Simulation summary

[HSE06-D3(BJ)//r2SCAN+rVV10] amorphous HfO2 surface bearing 6.7 OH groups per nm², reaction O-H* + MoCl5 → O-MoCl4* + HCl at a full inhibitor layer of trimethoxy(propyl)silane (bound by Si(nPr)(OMe)3 + H* → SiC5H13O2* + CH4O; 2.5 per nm²), 1.19 nm² cell (remark: not checked against measurements; from a constrained structure, not a true saddle; one patch of a glass that a learned potential made; the true top may be higher): transition-state energy referenced to the reactants at infinite separation = 1.03 eV, ETS(inhibited) − ETS(uninhibited), each at its best site = 3.39 eV
[r2SCAN+rVV10] Si(110) covered by a monolayer of hydrogen (one atom bound to each uppermost Si), reaction Si-H* + RuO4 → Si-(RuO4·H)*, 1.25 nm² cell: dTS(H–O) of the bond formed in the reaction = 1.79 angstrom, dTS(O–Si) of the bond formed in the reaction = 2.40 angstrom, Si–H separation at the saddle point for the bond that breaks = 1.54 angstrom, lower limit of the transition-state imaginary frequency = 130 1/cm, zero-point energy of the transition state less that of the separated reactants = -0.02 eV
[transition-state theory on rev-vdW-DF2//r2SCAN+rVV10] clean tungsten (110) surface, reaction [C5H14NSi]* + Si(OH)(OtBu)3 → OH* + [C5H14NSi]Si(OtBu)3* (Si(OH)(OtBu)3 = tris(tert-butoxy)(hydroxy)silane) at a full inhibitor layer of (dimethylamino)trimethylsilane (bound by SiMe3(NMe2) → SiC5H14N* + ½ H2; 2.0 per nm²), 1.48 nm² cell, gas at 10 Pa (remark: not checked against measurements; from a constrained structure, not a true saddle; with estimated vibrations): lg(k/s⁻¹) for the reaction starting from the adsorbed state, 250 °C = -31.2
[r2SCAN+rVV10] bare C54 TiSi2(001) surface, reaction Hf(NMe2)4 → C8H23HfN4* + H* (by C-H scission; Hf(NMe2)4 = tetrakis(dimethylamido)hafnium) at a full inhibitor layer of ethanol (bound by EtOH → C2H5O* + H*; 5.1 per nm²), less one molecule per cell,, 1.57 nm² cell (remark: the inhibitors move aside, over an unknown barrier; the slab has a lower form): q_Bader of the reacting Ti atom at the transition state = 1.41 e, q_Bader of the reacting Si atom at the transition state = 0.02 e, q_Bader of the reacting C atom at the transition state = 0.62 e, q_Bader of the reacting H atom at the transition state = -0.45 e
[transition-state theory on r2SCAN+rVV10] low-cristobalite SiO2(101) carrying 4.9 surface-bound NH2 species per nm², MoOCl4 adsorbed, 1.63 nm² cell (remark: not checked against measurements; the slab has a lower form; the surface is metastable, as it has a lower form): Ea(molecular desorption, 250 °C) in the Arrhenius rate law = 1.16 eV, base-10 logarithm of the Arrhenius A factor for non-dissociative desorption in s⁻¹ at 250 °C = 17.6, log10 of the rate coefficient for molecular desorption in s⁻¹ at 150 °C = 3.8, log10 of the rate coefficient for molecular desorption in s⁻¹ at 250 °C = 6.5, log10 of the rate coefficient for molecular desorption in s⁻¹ at 350 °C = 8.3, log10 of the rate coefficient for molecular desorption in s⁻¹ at 450 °C = 9.5
[r2SCAN+rVV10] clean copper (100) surface, MoCl5 adsorbed, 1.01 nm² cell: molecular ΔE_ads (negative for binding) = -4.44 eV
[rev-vdW-DF2//r2SCAN+rVV10] clean molybdenum (110) surface, reaction MoO2Cl2 → MoO2Cl* + Cl* at a full inhibitor layer of hexanethiol (bound by HexSH → C6H13S* + ½ H2; 5.9 per nm²), less one molecule per cell,, 1.54 nm² cell (remark: not checked against measurements; the inhibitors move aside, over an unknown barrier; the reference layer relaxed to a lower form; the top may be a constrained point on the way into the layer): transition-state energy referenced to the reactants at infinite separation = 0.00 eV
[transition-state theory on optB88-vdW//r2SCAN+rVV10] clean ruthenium (0001) surface, reaction Ru(tmm)(CO)3 → C7H5O3Ru* + H* (by C-H scission; Ru(tmm)(CO)3 = tricarbonyl(trimethylenemethane)ruthenium) at a full inhibitor layer of FC6H4NH2 (bound by FC6H4NH2 → C6H5NF* + ½ H2; 2.5 per nm²), 1.57 nm² cell, gas at 10 Pa (remark: not checked against measurements; assumes that the H is carried off; from a constrained structure, not a true saddle; the top may be a constrained point on the way into the layer; with estimated vibrations): log10 of the site-normalized net reaction rate in s⁻¹ at 150 °C, with competing channels neglected = -12.4, log10 of the site-normalized net reaction rate in s⁻¹ at 250 °C, with competing channels neglected = -10.3, log10 of the site-normalized net reaction rate in s⁻¹ at 350 °C, with competing channels neglected = -8.8
[transition-state theory on r2SCAN+rVV10] bare WC(0001) with W termination, reaction HfCp(NMe2)3 → Hf(NMe2)3* + C5H5* (HfCp(NMe2)3 = (cyclopentadienyl)tris(dimethylamido)hafnium), 0.88 nm² cell, gas at 10 Pa (remark: this method missed its lab check on sticking probabilities; a higher saddle may lie on the way; crowded by its periodic images; the product can fall back, so it assumes a further step that takes 1 s; with estimated vibrations): log10 of the site-normalized net reaction rate in s⁻¹ at 150 °C, with competing channels neglected = -4.5, log10 of the site-normalized net reaction rate in s⁻¹ at 250 °C, with competing channels neglected = -2.3, log10 of the site-normalized net reaction rate in s⁻¹ at 350 °C, with competing channels neglected = -2.0, log10 of the site-normalized net reaction rate in s⁻¹ at 450 °C, with competing channels neglected = -1.9
[transition-state theory on rev-vdW-DF2//r2SCAN+rVV10] wurtzite CoO(0001) with 5.7 bridging OH per nm² (a model of cobalt's native oxide), reaction O-H* + Mo(PhEt)2 → O-Mo(PhEt)(PhEt·H)* (Mo(PhEt)2 = bis(ethylbenzene)molybdenum), 1.40 nm² cell, gas at 10 Pa (remark: this method missed its lab check on sticking probabilities; a lower path may exist; the product can fall back, so it assumes a further step that takes 1 s; this method nearly closes the oxide's gap; with estimated vibrations): log10 of the site-normalized net reaction rate in s⁻¹ at 150 °C, with competing channels neglected = -15.8, log10 of the site-normalized net reaction rate in s⁻¹ at 250 °C, with competing channels neglected = -15.6, log10 of the site-normalized net reaction rate in s⁻¹ at 350 °C, with competing channels neglected = -15.4, log10 of the site-normalized net reaction rate in s⁻¹ at 450 °C, with competing channels neglected = -15.2
[r2SCAN+rVV10] TiN(111) surface with 1 ML of NH at the lattice positions of the next N layer, reaction N-H* + Hf(NEtMe)4 → N-Hf(NEtMe)3* + HNEtMe (Hf(NEtMe)4 = tetrakis(ethylmethylamido)hafnium), 1.47 nm² cell (remark: this method missed its lab check on barriers; from a constrained structure, not a true saddle): surface reaction barrier starting from the adsorbed state = 1.07 eV, transition-state energy referenced to the reactants at infinite separation = 0.05 eV
[transition-state theory on rev-vdW-DF2//r2SCAN+rVV10] hydroxylated w-ZnO(0001) with 5.6 bridging OH nm⁻², reaction [C4H9S]* + Ru(EtCp)2 → EtCp* + [C4H9S]Ru(EtCp) (Ru(EtCp)2 = bis(ethylcyclopentadienyl)ruthenium) at a full inhibitor layer of butanethiol (bound by BuSH + OH* → C4H9S* + H2O; 5.5 per nm²), less one molecule per cell,, 1.44 nm² cell, gas at 10 Pa (remark: not checked against measurements; from a constrained structure, not a true saddle; the polar slab has an unscreened field; with estimated vibrations): lg(k/s⁻¹) for the reaction starting from the adsorbed state, 250 °C = -41.6